Simulation summary

tantalum molybdenum nitride Ta3MoN2 [P3m1] by GGA-PBEsol => bulk resistivity at room temperature 35.8 micro-ohm cm
Ba3Bi2O5Se [P4/mmm], on the lattice of Ba3In2O5Se by SevenNet-0 (machine-learned potential) (remark: without LO-TO splitting) => highest-frequency Γ mode without LO–TO splitting 546 cm-1
In3Al2N2As3 [R3m] by r²SCAN => density ρ 5.261 g/cm^3, mean nearest-neighbor separation 2.255 angstrom, a-axis lattice constant 3.836 angstrom, c lattice constant 48.38 angstrom, mean distance between the nitrogen site and the 4 closest atoms 2.214 angstrom
silver zinc chloride Ag2ZnCl4 [I-42m] by GGA-PBEsol => a-axis lattice constant 5.964 angstrom, c lattice constant 10.44 angstrom, density ρ 3.782 g/cm^3, mean nearest-neighbor separation 2.345 angstrom, mean Ag–neighbor distance (4 nearest neighbors) 2.545 angstrom
Al8PAs3Sb4 [R3m] by r²SCAN => theoretical band gap Eg 0.77 eV
MoCoSi [P-62m] by GGA-PBEsol => volume per atom 12.3 Å³/atom
lithium vanadium oxide LiVO3 [Cm] by GGA-PBEsol => ε(0) 5.4 [measured: LiVO3 (C2/c): static permittivity 20 (single crystal, along c)]
K4H4Te3S [P1] by GGA-PBEsol => average S nearest-neighbor distance 2.510 angstrom
barium cobalt oxide BaCo2O6 [P-31m] by PBEsol+SOC => average DOS within approximately ±0.4 eV of the Fermi level 0.543 states/eV per atom, largest local magnetic moment (spin contribution) 1.109 μ_B, magnitude of the largest atomic orbital magnetic moment 0.021 μ_B
Mn3Pb [P63/mmc] by HSE (remark: doubtful) => volume per atom 19.8 Å³/atom
InCu2Sn4 [R-3m], +2% biaxial strain in the (11-20) plane by r²SCAN => volume per atom 23.4 Å³/atom
copper arsenide Cu4As [I4/m] by RPA@r2SCAN (remark: doubtful: it includes the strain energy of another functional's geometry) => formation enthalpy 0.01 eV per atom
ordered Cd0.75Hg0.25Te [R3m] by r2SCAN+rVV10 (remark: doubtful: it includes the strain energy of another functional's geometry) => formation enthalpy -0.42 eV per atom
BaCu2TiS3Se [P1] by GGA-PBEsol => formation enthalpy -1.11 eV per atom
K2TiF4Cl2 [C2/m] by GGA-PBEsol => formation enthalpy -2.79 eV per atom
Ni-Au compound NiAu2 [I4/mmm] by BEEF-vdW => volume per atom 16.0 Å³/atom